DFT results

amorphous multicomponent oxide with In, Ga and Zn cations in a mole ratio of 3:2:1, Zn atom (bonded to 4 O and 1 H; to 5 O without the defect; 2.03 Å from the defect) at an O vacancy holding two H (charge 0; as two H on metals; the missing O was bonded to 2 In and 1 Zn; nearest metals In at 2.0 Å, Zn at 2.3 Å, In at 2.4 Å, Ga at 2.8 Å and Ga at 3.4 Å) / r²SCAN (remark: not checked against measurements; a learned potential made the glass; with the core hole its sign may differ) / initial-state Zn 1s binding-energy shift (relative to its element's mean in the defect-free film): 0.09 eV / initial-state Zn 1s binding-energy shift (relative to the same atom without the defect): 0.71 eV
amorphous HfO₂ on amorphous In₂O₃, interface ID: 2 / HISS (remark: one small model of the interface; the same calculation in HSE06 missed its lab check) / valence band offset (VBM of amorphous In2O3 less that of amorphous HfO2): 0.02 eV / conduction band offset (CBM of amorphous HfO2 less that of amorphous In2O3): 3.37 eV